First-principles data

Q: What does GGA-PBEsol give for TaWIrCo5 [Amm2]?
A: The lowest Γ-point phonon frequency excluding acoustic modes (imaginary reported as negative) is 101.9 cm⁻¹.